Simulation summary

formula; system; method; remark; slope of migration energy vs. tensile biaxial strain in the (001) plane [meV/%]; minimum strain derivative of the migration barrier over orientations, uniaxial stress along [100] (tensile strain positive) [meV/%]; maximum strain derivative of the migration barrier over orientations, uniaxial stress along [100] (tensile strain positive) [meV/%]
4H-SiC; cobalt interstitial migration, path: the lowest for long-range travel within one plane, charge +1; HSE06; "the supercell may bias an open shell's anisotropy; not checked against measurements"; -87; -99; 21